Compound & Space group & Case & Functional & Cell volume per atom [Å3/atom] \\
\hline
orthorhombic Al$_{3}$InP$_{4}$ & Amm2 & - & DFT-PBE & 22.1 \\
CdZnTe2 & P3m1 & - & BLYP & 35.2 \\
CoPSe3 & R-3 & at 8 GPa & rev-vdW-DF2 & 17.2 \\
rocksalt tin monophosphide & Fm-3m & - & DFT-PBEsol & 21.0 \\